Calculated properties

r2SCAN+rVV10 gives a bilayer of GaSe-type GaInTe2 (Te-In-Ga-Te from the bottom) on GaSe-type GaInTe2 (Te-Ga-In-Te from the bottom) with its upper layer shifted 5/6 of the cell's long diagonal from AbbA AccA stacking (sites lettered from the bottom, anions in capitals, AbbA BaaB is at 1/3) (remark: not checked against measurements) a stacking energy relative to AbbA BaaB of 56.93 meV per unit cell and a d_int (distance between the layers' facing atomic planes) of 3.902 Å.